DFT results

aqueous species Pt(C2H3N3)(H2O)3²⁺, square planar, singlet, ligand bound by 1 ring N, protonated at ring N; ligand, in any protonation state: 1,2,4-triazole by ωB97M-V/SMD//B3LYP-D4 with no outer waters → Pt IAO atomic charge 0.93 e, intrinsic atomic orbital charge on the 1,2,4-triazole ligand 0.39 e, average IAO charge per water ligand 0.23 e, most positive H atomic charge (IAO) 0.459 e